Simulation summary

1. CdAlGaS4 [P2], +1% uniaxial strain along [100]: HSE06@PBE calculated band gap 3.4 eV
2. Sn3Ge2Si [Cm], -1.2% uniaxial strain along [100]: r2SCAN meta-GGA cell volume per atom 28 Å³ per atom
3. WSeTe, sheet: DFT-LDA (remark: doubtful) conduction band minimum below the vacuum level 4.1 eV
4. CdMnBi2 [P4/nmm]: DFT (PBEsol) (remark: not the ground state) D(E) averaged from about 0.2 eV below to about 0.2 eV above EF 0.709 states/eV per atom, spin polarization near EF -37.69 %, largest single-site spin moment (m_max) 3.521 Bohr magnetons